Simulation summary

formula & space group & system & method & remark & result \\
\hline
Mg4ScRh5 & P4/mmm & (110) surface, 8.8 Å film & r2SCAN & - & D(E) averaged from about 0.2 eV below to about 0.2 eV above EF 0.589 states/eV per atom \\
rhombohedral RbCrSe₂ & R3̄m & (112̄0) surface plane, 7.6 Å thick & r2SCAN & - & largest single-site spin moment (m_max) 3.210 μ_B \\
D019 WIr3 & P63/mmc & - & PET-OMat-S (machine-learned potential) & - & GH 196.2 GPa; Hill-averaged Young's modulus 493.5 GPa; single-crystal elastic constant C11 604.0 GPa; single-crystal elastic constant C12 201.4 GPa; single-crystal elastic constant C13 185.1 GPa; single-crystal elastic constant C33 711.2 GPa \\
monoclinic Y₂Ni₂Cu₃ & C2/m & neutral Cu vacancy (VCu) (6-fold site), 28 atoms/cell & PBEsol & - & D(E) averaged from about 0.4 eV below to about 0.4 eV above EF 0.621 states/eV per atom \\
tetragonal Ti₅Ru₄Ga & P4/mmm & neutral Ru vacancy (VRu) (site 1 of 2), 40-site supercell, all Δμ = 0 relative to the elemental phases & r2SCAN & doubtful & formation energy E_f 2.71 eV \\
cubic ScNbCo₄ & F4̄3m & neutral Nb-on-Sc antisite (NbSc), 24 atoms/cell & HSE06 & doubtful: the cells may be in different spin or electronic states, so their differences needn't come from the stated change & D(E) averaged from about 0.4 eV below to about 0.4 eV above EF 0.498 states/eV per atom \\
tetragonal BaZn₂AlGe & I4mm & (100) surface plane, 6.7 Å thick & HSE06 & doubtful: it includes the strain energy of another functional's geometry & surface energy per unit area 0.83 J m⁻² \\
Sn₃GeS₄Se₄ & - & substitutional N impurity at the S site (NS) (site 3 of 4) in a sheet, sublattice concentration 1/12 & HSE06 & doubtful & E_vac − EF 6.56 eV \\
V3CrSe8 & R-3m & S substituting for Se (next to 1 Cr and 2 V), 1 in 16 & PBEsol+DMFT & - & maximum long-time d-shell magnetic moment in the paramagnetic phase 2.702 μ_B; maximum equal-time d-shell moment 3.079 μ_B \\
CaMnF6 & C2/m & - & HSEsol & - & net spin moment 0.38 μB per atom \\
Ca3Ni4In4 & - & (001) film, about 8 Å thick (on the ordered crystal's own axes), with Zn for the outermost In & LDA & - & E_vac − EF 3.25 eV \\
tetragonal Pt₃Cu₄ & I4/mmm & (001) surface plane, 12.1 Å thick & r²SCAN+SOC & - & calculated E_gap 0.00 eV \\
rhombohedral Sc₈P₃S₄O & R3̄m & substitutional I impurity at the S site (IS) (site 1 of 2), sublattice concentration 1/8 & PET-OMat-S (machine-learned potential) & - & ΔE_sub 2.04 eV \\
monoclinic Zn₃Ta₂O₈ & C2/c & substitutional Sb impurity at the Zn site (SbZn) (site 2 of 2), sublattice concentration 1/6 & r2SCAN & doubtful: two programs disagree under PBEsol & ΔE_sub 3.72 eV \\
monoclinic CaGe₂O₅ & - & substitutional Bi impurity at the Ge site (BiGe) (4-fold site), sublattice concentration 1/8 & r2SCAN & - & total spin magnetic moment of the cell 1 μ_B; largest single-site spin moment (m_max) 0.208 μ_B \\
trigonal LaAlWO₆ & P312 & - & HSE06 & doubtful & directional harmonic mean hole mass ⟨1/mh*⟩⁻¹ 1.534 mₑ \\